Computed values

Ga vacancy near the interface of a SiO$_2$ layer on a GaN(1-100) substrate, 1.5 Å deep in GaN, measured from interface 2, 4-fold coordinated by N by TASK (remark: one site in one model; the same calculation in HSE06 missed its lab check) → effective correlation energy U_eff at charge state -1 0.48 eV
an O vacancy near the interface of HfO2 on GaN(0001), 1.9 Å into the amorphous HfO2 from interface 2, the N face, (000-1), of GaN against HfO2, at a site bonded to 2 Hf by HISS (remark: one site in one model; the same calculation in HSE06 missed its lab check) → effective correlation energy U_eff at charge state 0 0.08 eV, effective correlation energy U_eff at charge state -1 0.38 eV
near-interface hydrogen interstitial in Al$_2$O$_3$/4H-SiC(0001), a-Al$_2$O$_3$ on 4H-SiC(000-1), C face, interface 2, 0.4 Å into the Al$_2$O$_3$, neighbours 1 C at q = +1, 1 C at q = -1 by TASK (remark: one site in one model; includes a wider rearrangement of the stack; the H stays a proton, with its electrons on the stack's own atoms; the same calculation in HSE06 missed its lab check) → effective correlation energy U_eff at charge state 0 -4.00 eV
interstitial O atom in the vicinity of the a-HfO$_2$/a-InGa$_3$Zn$_2$O$_8$ interface, depth 0.1 Å in amorphous HfO$_2$ measured from interface 2, bonds to 1 In and 2 O in the +2 charge state and to 2 Ga, 1 In and 1 Zn in the -2 state by HISS (remark: one site in one model; the defect moves or rebonds away from this site; the same calculation in HSE06 missed its lab check) → effective correlation energy U_eff at charge state -1 -1.53 eV
near-interface V_Si in the HfO$_2$/SiO$_2$/Si(110) gate stack, 2.7 Å into the Si from interface 4, the lower (110) face of Si against SiO2, at a site bonded to 4 Si by TASK (remark: one site in one model; a nearby site is lower; a lower state of another sort isn't counted; not converged with the cell's size; the same calculation in HSE06 missed its lab check) → effective correlation energy U_eff at charge state +1 0.21 eV, effective correlation energy U_eff at charge state 0 0.59 eV
an As vacancy near the interface of Al2O3 on Ga-terminated GaAs(001), 1.7 Å into the GaAs from interface 1, the upper cation-terminated (001) face of GaAs against Al2O3, at a site bonded to 4 Ga by HISS (remark: one site in one model; the defect moves or rebonds away from this site; includes a wider rearrangement of the stack; a lower state of another sort isn't counted; not converged with the cell's size; the same calculation in HSE06 missed its lab check) → effective correlation energy U_eff at charge state +2 0.37 eV, effective correlation energy U_eff at charge state +1 1.16 eV, effective correlation energy U_eff at charge state 0 0.02 eV
a Si vacancy near the interface of SiO2 on 4H-SiC(1-100), 1.1 Å into the 4H-SiC from interface 2, at a site bonded to 3 C + 1 O by TASK (remark: one site in one model; includes a wider rearrangement of the stack; its rebonding leaves an atom further out short of a bond; not converged with the cell's size; a broken-symmetry spin state; the same calculation in HSE06 missed its lab check) → effective correlation energy U_eff at charge state -2 0.59 eV, effective correlation energy U_eff at charge state -3 1.09 eV
an N dangling bond (backed by two Si and one Ga) near the interface of Si3N4 on the polar faces of Al0.25Ga0.75N, 1.3 Å into the amorphous Si3N4 from interface 1, the metal face, (0001), of Al0.25Ga0.75N against Si3N4 by TASK (remark: one site in one model; the carrier is trapped on other atoms nearby; involves a charge at which the stack's own anions bond to each other; the same calculation in HSE06 missed its lab check) → effective correlation energy U_eff at charge state 0 0.11 eV
N on Si's site near the interface of pseudomorphic Si0.75Ge0.25 on Si(001), 3.1 Å deep in Si$_{0.75}$Ge$_{0.25}$, measured from interface 1, 4-fold coordinated by Si by TASK (remark: one site in one model; the same calculation in HSE06 missed its lab check) → effective correlation energy U_eff at charge state 0 0.67 eV
Ge interstitial near the interface between HfO$_2$/SiO$_2$ and Si$_{0.75}$Ge$_{0.25}$(001) strained to Si, 7.0 Å into the Si0.75Ge0.25 from interface 4, the lower (001) face of Si0.75Ge0.25 against SiO2, bonded to 2 Ge + 4 Si at charge +2, bonded to 3 Si at charge -2 by HISS (remark: one site in one model; not converged with the cell's size; the same calculation in HSE06 missed its lab check) → effective correlation energy U_eff at charge state -1 0.26 eV
interstitial O near the interface of amorphous Hf0.5Zr0.5O2 on amorphous SiO2, 4.0 Å into the amorphous Hf0.5Zr0.5O2 from interface 1, bonded to 3 Hf + 1 O at charge +2, bonded to 1 Hf + 1 Si at charge -2 by HSE06 (remark: one site in one model; includes a wider rearrangement of the stack; the defect moves or rebonds away from this site; not converged with the cell's size; this method missed its lab check) → effective correlation energy U_eff at charge state +1 -0.72 eV
interstitial O atom in the vicinity of the a-SiO$_2$/a-InGaZnO$_4$ interface, depth 5.7 Å in a-InGaZnO$_4$ from interface 1, coordination: 1 In + 1 O + 1 Zn (q = +2), 2 Ga + 1 In + 1 Zn (q = -2) by HSE06 (remark: one site in one model; the defect moves or rebonds away from this site; its depth differs with its charge; this method missed its lab check) → effective correlation energy U_eff at charge state 0 1.32 eV
self-trapped holes (a peroxide at charge +2) in amorphous In-Zn oxide (In:Zn = 5:1), mean over sites at the top of the valence band by HSE06 (relaxed in HSE06) (remark: a learned potential made the glass; not checked against measurements, and a related check on crystals missed) → effective U of the defect -0.90 eV
near-interfacial silicon vacancy in a SiO$_2$/Si$_{0.75}$Ge$_{0.25}$ heterostructure ((110) orientation, Si$_{0.75}$Ge$_{0.25}$ strained in plane to match silicon), at a depth of 0.8 Å in the Si$_{0.75}$Ge$_{0.25}$ from interface 1, with 1 O + 3 Si as nearest neighbors by r²SCAN (remark: one site in one model; includes a wider rearrangement of the stack; a charge may be bound only by the small cell; the same calculation in HSE06 missed its lab check) → effective correlation energy U_eff at charge state 0 0.42 eV, effective correlation energy U_eff at charge state -1 0.69 eV
interstitial O near the interface of amorphous La2O3 on amorphous SiO2, 3.2 Å into the amorphous La2O3 from interface 1, bonded to 4 La + 1 O at charge +2, bonded to 4 La at charge -2 by r²SCAN (remark: one site in one model; includes a wider rearrangement of the stack; the defect moves or rebonds away from this site; not converged with the cell's size; the same calculation in HSE06 missed its lab check) → effective correlation energy U_eff at charge state +1 -0.74 eV
Al vacancy near the interface of SiO$_2$ on the polar faces of Al$_{0.25}$Ga$_{0.75}$N, interface 1 (SiO$_2$ against metal-polar (0001) Al$_{0.25}$Ga$_{0.75}$N), 3.1 Å into Al$_{0.25}$Ga$_{0.75}$N, bonded to 4 N by HSE06 (remark: one site in one model; the defect moves or rebonds away from this site; not converged with the cell's size; a broken-symmetry spin state; this method missed its lab check) → effective correlation energy U_eff at charge state +2 -0.64 eV